Computed values

With DFT-LDA, we obtain for an YTiGe(100) slab (No. 129) (film thickness 10.0 Å) a work function of 3.7 eV. Calculations on ordered CdS₀.₅Se₀.₅ (No. 115) with Stillinger-Weber (force field) yield a volume of 26 Å³/atom.